Simulation summary

a-InGaZnO (In:Ga:Zn = 10:1:1), Ga atom (neighbours O at 1.83, 1.85 and 1.87 Å; H at 1.63 Å; nearest metal Ga at 2.98 Å; 1.63 Å from the defect) at an O vacancy holding one H (charge +1; as H on metal; the missing O was bonded to 2 Ga and 1 Zn; nearest metals Ga at 1.8 Å, Zn at 1.9 Å, Ga at 2.8 Å, Ga at 3.2 Å and In at 3.5 Å) by LAK ΔSCF on r2SCAN geometries (remark: not checked against measurements; a learned potential made the glass; without the cell's charged background, about 0.2 eV higher per unit of positive charge) => XPS chemical shift ΔE_b of the Ga 2p level relative to its mean in the defect-free film -0.06 eV
Zr(C2H4)CpCl2 adsorbed on Al-terminated D023-ZrAl3(110) by RPBE//rev-vdW-DF2 (remark: the same calculation in rev-vdW-DF2 missed its lab check) => formation energy relative to Zr(s), CH4(g), HCl(g) and H2(g) 4.49 eV
GaN, Be–Sc defect pair (Be_Ga–Sc_Ga), spin-polarized, total moment 1 μB at charge state 0 and 0 μB at charge state -1 by HISS (remark: from an extrapolated curve; such barriers missed their lab check, and real ones can be far lower) => Marcus electron-capture barrier, q = 0 0.67 eV, E_b,p (classical, CC diagram, q = -1 before capture) 0.04 eV, Marcus barrier height for hole trapping at the defect with charge -1 0.02 eV
equilibrium in water between reactants [WO2(C2HO4)(C2O4)(H2O)]⁻ + C2H2O4 and products [WO(C2HO4)(C2O4)2(H2O)]⁻ + H2O, ligand, in any protonation state: oxalate by PBE0-D3(BJ)/SMD//B3LYP-D4 with 12 explicit outer waters (remark: not checked against measurements, and ωB97M-V/SMD's mean absolute error on binding constants is 2.5 log units; a species may have a lower form) => log_10 K (25 °C) -0.6